Computed values

Formula & Symmetry & Functional & Remark & Magnetic moment per atom [Bohr magnetons per atom] \\
\hline
GaEr$_2$S & Cmcm & r2SCAN+rVV10 & 4f moments left out & 0.00 \\